At the HSE06 level, the barium gallium oxide Ba₂Ga₂O₅ (C2/m, #12) shows an energy of formation of -2.33 eV/atom.
According to LDA, the copper tin oxide Cu₃SnO₄ (I4mm, #107) (remark: doubtful: it includes the strain energy of another functional's geometry) has an energy of formation of -0.74 eV/atom.
According to DSH, a neutral sulfur monovacancy (V(S)) in MgCdSTe (Pmm2, #25) (simulation box of 32 atoms) has a calculated widest gap near the Fermi level of 2.708 eV and a calculated gap between filled and empty levels of 2.708 eV.
At the mTASK level, Ca substituting for Zr in ZrO2 (Pca21) (1 in 8) shows a net spin moment of the cell of 2 μB and a largest spin moment on one atom of 0.557 μB.
According to r2SCAN, nickel substituting for cobalt (Ni(Co)) (site 1 of 8) in niobium vanadium cobalt germanide NbVCo₂Ge₂ (Pm, #6) (1-in-16 replacement) has a lattice constant a of 7.888 Å, a lattice constant b of 3.944 Å, a lattice constant c of 11.83 Å, a mean distance from the doped site to its 8 nearest neighbours of 2.447 Å and a change in volume per atom of 0.145 %.
At the PBEsol level, 3R-calcium digermanide shows a density of states within about 0.2 eV of the Fermi level of 0.199 states/eV per atom and a mean Fermi velocity of 4.562 10⁵ m/s.
At the PBEsol level, Mg₃S₂Te (Cm, #8) shows a hole mass (harmonic mean over directions) of 0.568 m_e.
At the OFR2 level, a neutral phosphorus monovacancy (V(P)) (5-fold site) in calcium platinum palladium phosphide Ca₂Pt₂Pd₂P₃ (I4̄m2, #119) (36-atom supercell, elemental reference states) (remark: doubtful: it includes the strain energy of another functional's geometry) shows a defect formation energy of 2.64 eV.
At the PBEsol level, Ag₃Ga₂AlSeS₅ (P1, #1) shows a volume of 21.4 Å³/atom.
At the HSE06 level, barium substituting for rubidium (Ba(Rb)) in cesium rubidium copper arsenide Cs₃RbCu₂As₂ (Pm, #6) (1-in-4 replacement) (remark: doubtful: the cells may be in different spin or electronic states, so their differences needn't come from the stated change) shows a calculated widest gap near the Fermi level of 1.242 eV.
According to PBEsol, a neutral Ga vacancy (3-fold site) in MoGa3 (P42/mnm) (32-atom cell, Ga-rich) has a defect formation energy of 2.51 eV.
According to HSE06, the (112̄0) facet of vanadium iridium carbide V₂IrC (R3m, #160) (5.6 Å thick) (remark: doubtful: it includes the strain energy of another functional's geometry) has a surface energy of 3.44 J/m2.